Q: What does B3PW91 give for Y substituting for Mg in MgVO2 (C2/m, #12) (1 in 8)?
A: The calculated maximum gap around the Fermi energy is 1.129 eV and the calculated electronic gap between occupied and empty levels is 0.000 eV.

Q: What does r2SCANh give for Te substituting for S (next to 1 S) in BaPd2S4 (P21/m, #11) (1 in 32)?
A: The calculated maximum gap around the Fermi energy is 1.657 eV and the calculated electronic gap between occupied and empty levels is 1.657 eV.